amorphous In-Ga-Zn-O (In:Ga:Zn = 2:1:1), O atom (bonded to 2 In and 1 Ga; to 1 In and 1 Ga without the defect; 3.42 Å from the defect) at an O vacancy (charge 0; the missing O was bonded to 1 In and 2 Ga; nearest metals In at 1.6 Å, Ga at 1.7 Å, Ga at 2.2 Å, Zn at 3.4 Å and Zn at 3.5 Å) by HSE06 on r2SCAN geometries (remark: such values missed their lab check; a learned potential made the glass) => electric quadrupole coupling constant C_Q of the O-17 nucleus 4.01 MHz
Si nitride Si-N bond cleavage by HF₂⁻ (Si(OH)₃-NH₂ cluster, aqueous phase), no explicit water beyond the model, etchant concentration 1 mol·L⁻¹, secondary associative path (not the lowest found) by r2SCAN-D4/SMD//B3LYP-D4 (remark: this method missed its lab check; with so few waters the barrier may be far off; ωB97M-V's Si-N barriers are far below those from measured etch rates) => ΔG‡(25 °C, largest rise from reactants or any earlier minimum) 53.2 kJ mol⁻¹
baddeleyite-type HfO₂, complex of a W-for-Hf substitution and a native O interstitial, charge +1, spin 1/2, about C1 symmetry, nucleus: O with 2 O at 2.03 to 2.25 Å and 3 Hf at 2.11 to 2.36 Å, part of the defect and with the most spin by DD-PBE0 on HSE06 geometries (remark: this charge is never the stable one) => Fermi contact hyperfine coupling a_iso of ¹⁷O -55.9 MHz, anisotropic ¹⁷O hyperfine coupling constant b (A∥ = a + 2b) -93.9 MHz, electric quadrupole interaction constant eQV_zz/h of O-17 -8.27 MHz, atomic spin population (Voronoi partitioning) 0.576 electrons
Ge, complex of a substitutional Ga dopant and a substitutional N dopant, expt. lattice, charge state -1, total spin 1/2, point group ≈ C3v by HSE06 (remark: the cell is far too small for this state; sensitive to the k-mesh) => total spin-up minus spin-down population of the Ga atoms 0.03 electrons, total spin-up minus spin-down population of the Ge atoms 0.91 electrons, total spin-up minus spin-down population of the N atoms 0.07 electrons